{"formula": "Ti2Cu5Pd", "sg": "I4/mmm", "xc": "PET-OMat-S (machine-learned potential)", "formation energy from the elements [eV atom⁻¹]": -0.01}
{"formula": "MnNi3S4", "sg": "P-43m", "xc": "HSE06 hybrid DFT", "formation energy from the elements [eV atom⁻¹]": -0.25}
{"formula": "ordered KLiSe0.5Te0.5", "sg": "P4mm", "xc": "r²SCAN+D3(BJ)", "formation energy from the elements [eV atom⁻¹]": -1.35}
{"formula": "Hg2SeTe", "sg": "I-42d", "xc": "DFT-LDA", "formation energy from the elements [eV atom⁻¹]": -0.14}